Calculated properties

Calculations on AmBaF5 in C2/c with DFT (r2SCAN) yield an electron density-of-states effective mass of 22 m₀, an effective density of states in the conduction band at 300 K of 2.5e+21 per cm³, an energy of the next same-spin conduction band above the lowest conduction band of 2.64 eV, a mdh* of 39 m₀, an effective density of states for holes at T = 300 K of 6.1e+21 per cm³ and an E(VB) − E(VB−1) in the spin channel of the valence-band maximum of 0.05 eV.
Calculations on LuO3Y in Pnma with DFT (r2SCAN) yield an electron density-of-states effective mass of 0.50 m₀, an effective density of states in the conduction band at 300 K of 8.8e+18 per cm³, an energy of the next conduction band above the lowest one of 0.55 eV, a hole effective mass mh* of 1.6 m₀, a mdh* of 1.4 m₀ and an effective density of states for holes at T = 300 K of 4.3e+19 per cm³.
Calculations on Cs2OsCl2F4 in Fmmm with r2SCAN+rVV10 yield an electron density-of-states effective mass of 15 m₀, an effective density of states in the conduction band at 300 K of 1.5e+21 per cm³, an energy of the next same-spin conduction band above the lowest conduction band of 0.30 eV, a hole effective mass mh* of 5.1 m₀, a mdh* of 5.5 m₀ and an effective density of states for holes at T = 300 K of 3.2e+20 per cm³.
Calculations on CrSCl in R3m with r2SCAN+rVV10 yield an electron density-of-states effective mass of 2.3 m₀, an effective density of states in the conduction band at 300 K of 8.9e+19 per cm³, an energy of the next same-spin conduction band above the lowest conduction band of 0.47 eV, a separation between the spin-up and spin-down conduction band minima of 0.27 eV, a hole effective mass mh* of 3.6 m₀ and a mdh* of 6.9 m₀.
With DFT (r2SCAN), we obtain for AgK3Np2O9 in P-3m1 an electron density-of-states effective mass of 30 m₀, an effective density of states in the conduction band at 300 K of 4.2e+21 per cm³, an energy of the next conduction band above the lowest one of 0.00 eV, a hole effective mass mh* of 4.8 m₀, a mdh* of 9.6 m₀ and an effective density of states for holes at T = 300 K of 7.5e+20 per cm³.
Calculations on C28H34CoN4O12 in P-1 with r2SCAN+rVV10 yield an electron density-of-states effective mass of 9.4 m₀, an effective density of states in the conduction band at 300 K of 7.2e+20 per cm³, an energy of the next same-spin conduction band above the lowest conduction band of 0.10 eV, a separation between the spin-up and spin-down conduction band minima of 0.14 eV, a mdh* of 13 m₀ and an effective density of states for holes at T = 300 K of 1.2e+21 per cm³.
With r2SCAN+rVV10, we obtain for Sr3SbP in P21/c an electron density-of-states effective mass of 0.29 m₀, an effective density of states in the conduction band at 300 K of 4e+18 per cm³, an energy of the next conduction band above the lowest one of 0.28 eV, a hole effective mass mh* of 1.8 m₀, a mdh* of 3.3 m₀ and an effective density of states for holes at T = 300 K of 1.5e+20 per cm³.
With DFT (r2SCAN), we obtain for CaMg6O8Zn in P4/mmm an electron density-of-states effective mass of 0.35 m₀, an effective density of states in the conduction band at 300 K of 5.3e+18 per cm³, an energy of the next conduction band above the lowest one of 2.39 eV, a hole effective mass mh* of 1.2 m₀, a mdh* of 3.1 m₀ and an effective density of states for holes at T = 300 K of 1.3e+20 per cm³.
Calculations on K2P3Rb2 in Cmcm with r2SCAN+rVV10 yield an electron density-of-states effective mass of 1.6 m₀, an effective density of states in the conduction band at 300 K of 5.1e+19 per cm³, an energy of the next same-spin conduction band above the lowest conduction band of 0.07 eV, a hole effective mass mh* of 2.3 m₀, a mdh* of 2.4 m₀ and an effective density of states for holes at T = 300 K of 9.3e+19 per cm³.
With r2SCAN+rVV10, we obtain for BBiS4Sr in C2/m an electron density-of-states effective mass of 3.2 m₀, an effective density of states in the conduction band at 300 K of 1.4e+20 per cm³, an energy of the next conduction band above the lowest one of 0.05 eV, a hole effective mass mh* of 0.74 m₀, a mdh* of 1.0 m₀ and an effective density of states for holes at T = 300 K of 2.7e+19 per cm³.
With DFT (r2SCAN), we obtain for BrGd3O8Si2 in Ima2 an electron density-of-states effective mass of 24 m₀, an effective density of states in the conduction band at 300 K of 3e+21 per cm³, an energy of the next same-spin conduction band above the lowest conduction band of 0.00 eV, a hole effective mass mh* of 2.1 m₀, a mdh* of 4.4 m₀ and an effective density of states for holes at T = 300 K of 2.3e+20 per cm³.
Calculations on As4Br16Ga4Hg11 in C2/m with r2SCAN+rVV10 yield an electron density-of-states effective mass of 0.27 m₀, an effective density of states in the conduction band at 300 K of 3.4e+18 per cm³, an energy of the next conduction band above the lowest one of 0.66 eV, a hole effective mass mh* of 6.0 m₀, a mdh* of 5.8 m₀ and an effective density of states for holes at T = 300 K of 3.5e+20 per cm³.
Calculations on AgBr6K2Tl3 in C2/m with r2SCAN+rVV10 yield an electron density-of-states effective mass of 0.37 m₀, an effective density of states in the conduction band at 300 K of 5.8e+18 per cm³, an energy of the next conduction band above the lowest one of 0.71 eV, a hole effective mass mh* of 2.2 m₀, a mdh* of 5.5 m₀ and an effective density of states for holes at T = 300 K of 3.2e+20 per cm³.
With r2SCAN+rVV10, we obtain for C2HO2Cl3 in P21/c an electron density-of-states effective mass of 11 m₀, an effective density of states in the conduction band at 300 K of 9.2e+20 per cm³, an energy of the next conduction band above the lowest one of 0.00 eV, a hole effective mass mh* of 10 m₀, a mdh* of 13 m₀ and an effective density of states for holes at T = 300 K of 1.2e+21 per cm³.
With DFT (r2SCAN), we obtain for Cd2MgO6Te in P21/c an electron density-of-states effective mass of 0.27 m₀, an effective density of states in the conduction band at 300 K of 3.5e+18 per cm³, an energy of the next conduction band above the lowest one of 2.40 eV, a hole effective mass mh* of 2.8 m₀, a mdh* of 2.8 m₀ and an effective density of states for holes at T = 300 K of 1.2e+20 per cm³.
Calculations on cubic BaO3Sn in Pm-3m with DFT (r2SCAN) yield an electron density-of-states effective mass of 0.20 m₀, an effective density of states in the conduction band at 300 K of 2.2e+18 per cm³, an energy of the next conduction band above the lowest one of 3.92 eV, a hole effective mass mh* of 1.9 m₀, a mdh* of 6.4 m₀ and an effective density of states for holes at T = 300 K of 4.1e+20 per cm³.
Calculations on Dy2Rb3S6Tm in C2/m with r2SCAN+rVV10 yield an electron density-of-states effective mass of 1.3 m₀, an effective density of states in the conduction band at 300 K of 3.8e+19 per cm³, an energy of the next conduction band above the lowest one of 0.51 eV, a hole effective mass mh* of 0.89 m₀, a mdh* of 1.7 m₀ and an effective density of states for holes at T = 300 K of 5.8e+19 per cm³.
Calculations on LaN3Ta in C2/m with DFT (r2SCAN) yield an electron density-of-states effective mass of 2.9 m₀, an effective density of states in the conduction band at 300 K of 1.2e+20 per cm³, an energy of the next conduction band above the lowest one of 0.00 eV, a hole effective mass mh* of 1.0 m₀, a mdh* of 2.6 m₀ and an effective density of states for holes at T = 300 K of 1.1e+20 per cm³.
With DFT (r2SCAN), we obtain for F6HfSr in P21/c an electron density-of-states effective mass of 0.98 m₀, an effective density of states in the conduction band at 300 K of 2.4e+19 per cm³, an energy of the next conduction band above the lowest one of 0.06 eV, a mdh* of 34 m₀, an effective density of states for holes at T = 300 K of 5e+21 per cm³ and a splitting of the top two valence bands of 0.00 eV.
With DFT (r2SCAN), we obtain for BEu3O9W in P63 an electron density-of-states effective mass of 16 m₀, an effective density of states in the conduction band at 300 K of 1.7e+21 per cm³, an energy of the next same-spin conduction band above the lowest conduction band of 0.00 eV, a separation between the spin-up and spin-down conduction band minima of 2.73 eV, a hole effective mass mh* of 15 m₀ and a mdh* of 11 m₀.
Calculations on Ba2O7P2 in Amm2 with DFT (r2SCAN) yield an electron density-of-states effective mass of 0.66 m₀, an effective density of states in the conduction band at 300 K of 1.4e+19 per cm³, an energy of the next conduction band above the lowest one of 0.70 eV, a hole effective mass mh* of 2.6 m₀, a mdh* of 3.7 m₀ and an effective density of states for holes at T = 300 K of 1.8e+20 per cm³.
Calculations on Ac2NaO6W in R-3 with r2SCAN+U yield an electron density-of-states effective mass of 4.0 m₀, an effective density of states in the conduction band at 300 K of 2e+20 per cm³, an energy of the next same-spin conduction band above the lowest conduction band of 0.17 eV, a separation between the spin-up and spin-down conduction band minima of 0.37 eV, a hole effective mass mh* of 12 m₀ and a mdh* of 12 m₀.
Calculations on BaTiS3 in Pnma with DFT (r2SCAN) yield an electron density-of-states effective mass of 0.57 m₀, an effective density of states in the conduction band at 300 K of 1.1e+19 per cm³, an energy of the next conduction band above the lowest one of 0.00 eV, a hole effective mass mh* of 1.1 m₀, a mdh* of 3.1 m₀ and an effective density of states for holes at T = 300 K of 1.4e+20 per cm³.
With DFT (r2SCAN), we obtain for Cs2O6Rb3U in C2/m an electron density-of-states effective mass of 3.7 m₀, an effective density of states in the conduction band at 300 K of 1.8e+20 per cm³, an energy of the next same-spin conduction band above the lowest conduction band of 2.50 eV, a separation between the spin-up and spin-down conduction band minima of 2.42 eV, a hole effective mass mh* of 4.1 m₀ and a mdh* of 5.1 m₀.